Computed values

| crystal | case | functional | mean d_N-Ti at the adsorbate-surface interface [Å] | mean q_B of the largest adsorbed fragment of each molecule [e] | change in cell dipole moment relative to the uninhibited surface, positive with the positive end outward [e Å] |
|---|---|---|---|---|---|
| clean (100) surface of TiN | inhibitor layer of p-toluidine (bound by toluidine → C7H8N* + ½ H2), grafting density 0.6 molecules/nm², 1.78 nm² simulation cell | r2SCAN+rVV10 | 2.09 | -0.69 | -0.22 |